First-principles data

Zr4HfC2N3 (space group Cm, no. 8), neutral H at an interstitial site, 30-atom cell; PBE; displacement d_max of the most displaced host atom 0.109 Å
Ta3NbV2N6 (space group P3); PET-OMAD-S (machine-learned potential); bulk modulus K 296 GPa
In2GaAs3, (11-20) film, about 11 Å thick ({110} on the underlying cubic axes), with Sb for the outermost As; HSE06@PBE; valence band maximum below the vacuum level 5.03 eV
WS2, freestanding sheet; r2SCAN; electron affinity χ 3.97 eV
Nb2CP (space group P63/mmc), B substituting for C, 1 in 8; PBEsol; density of states N(E) averaged over approximately EF ± 0.4 eV 0.327 states/eV per atom
Cd3HgZnTe5 (space group Cm), (010) surface, 9.1 Å film; PBE+D3(BJ) (remark: doubtful: it includes the strain energy of another functional's geometry); E_surf 0.35 J m⁻²
(0001) PbMgLi2 surface (space group P6_3/mmc, no. 194), 13.0 Å film; r²SCAN+D3(BJ) (remark: doubtful: it includes the strain energy of another functional's geometry); E_surf 0.47 J m⁻²
Cd5S3Se2 (space group R3m), (11-20) surface, 6.3 Å film; SCAN (remark: doubtful: it includes the strain energy of another functional's geometry); E_surf 0.44 J m⁻²